O vacancy plus F close to the interface between orthorhombic-phase Hf0.5Zr0.5O2(100) and amorphous SiO2, within orthorhombic-phase Hf0.5Zr0.5O2 at a distance of 1.8 Å from interface 1 | TASK (remark: one site in one model; shallow levels aren't counted) | stable charge state with the Fermi level at the VBM of orthorhombic Hf0.5Zr0.5O2: 1 e | most stable charge state for EF at the conduction band minimum of orthorhombic Hf0.5Zr0.5O2: 0.00 e